DFT results

Formula & Symmetry & Functional & Net magnetic moment [μB/atom] \\
\hline
MnFeCo$_3$Ni$_3$ & C2/m, #12 & LDA & 1.2 \\